With r2SCAN, we obtain for Ar migration by the interstitial mechanism in Pd (space group Fm-3m) (at rest Ar takes a site of Pd and pushes that atom out, at the highest saddle for diffusion in three dimensions, Ar next to 6 Pd, host Pd displaced off the lattice sites) (remark: run without spin, though r2SCAN would give the crystal moments) a minimum Ar-Pd distance of 2.23 Å, an off-center displacement of Ar from the vacancy at the nearest ideal Pd site of 1.42 Å and a jump length of Ar of 1.38 Å.